First-principles data

Crystal, System, Theory, Remark, Factor by which the forward reaction is faster with hydrogen than with deuterium at 125 °C, Factor by which the forward reaction is faster with hydrogen than with deuterium at 400 °C
a Si dangling bond (backed by three C) near the interface of SiO2 on 4H-SiC(1-100), "0.2 Å into the 4H-SiC from interface 1, total charge 0, reaction: Si• + H2O → Si-OH + H", r²SCAN + harmonic transition-state theory, one path at one site in one model; only H's modes are counted; no tunnelling; not checked against measurements, 7.2, 3.2